First-principles data

Formula & Case & Method & Remark & QTAIM (Bader) charge of the reacting Pt atom at the transition state [e] & QTAIM (Bader) charge of the reacting C atom at the transition state [e] & QTAIM (Bader) charge of the reacting H atom at the transition state [e] \\
\hline
Pt(111), with a quarter layer of O in fcc hollows (2×2) & reaction Pt(MeCp)Me3 → C9H15Pt* + H* (dissociative adsorption), 1.07 nm² cell & r2SCAN+rVV10 & its electronic state is in doubt & 0.00 & -0.07 & 0.07 \\